Computed values

K4SnO (F-43m), (311) surface
functional: PET-MAD, on structures that it relaxed and DFT didn't
remark: on the second side of (311), N next to K, H to O
NH3 dissociation final-state energy EFS (adjacent fragments, ML potential energies and geometries): -1.20 eV